First-principles data

Calculations on a neutral Cu vacancy in Sc4Pt2AgCu [R-3m] (32-atom cell, from the pure elements) with r²SCAN yield an E_f of 0.53 eV.
Calculations on a neutral vacant magnesium site in tetragonal MgZn3O4 [I4/mmm, No. 139] (40-atom supercell, referenced to the pure elements) with MACE-MPA-0 (machine-learned potential) yield an E_f of 5.40 eV.
Calculations on neutral palladium on the copper site (site 6 of 7) in orthorhombic Pd3Cu13 [Amm2, No. 38] (32-atom host supercell, Pd-rich regime) with r2SCAN+D3(BJ) yield an E_f of -0.11 eV.
With PET-OMat-S (machine-learned potential), we obtain for neutral interstitial strontium in hexagonal Sr2Zn2Sb2O [P63/mmc, No. 194] (42-atom supercell, referenced to the pure elements) an E_f of 0.97 eV.
Calculations on neutral platinum on the tantalum site in tetragonal Ta2RuPt [I4/mmm, No. 139] (32-atom supercell, referenced to the pure elements) with r²SCAN yield an E_f of -0.45 eV.
Calculations on a neutral vacant aluminum site in trigonal AlB2As3 [P3m1, No. 156] (54-atom supercell, referenced to the pure elements) with GGA-PBEsol (remark: doubtful) yield an E_f of 0.36 eV.
With r²SCAN, we obtain for a neutral vacant palladium site (next to 1 Ge and 5 Si) in tetragonal Pd3Ni3GeSi5 [P4mm, No. 99] (48-atom supercell, referenced to the pure elements) an E_f of 1.74 eV.
Calculations on neutral zirconium on the antimony site in trigonal Zr6GeSb2 [P31m, No. 157] (27-atom supercell, referenced to the pure elements) with HSE (remark: doubtful: it includes the strain energy of another functional's geometry) yield an E_f of 4.30 eV.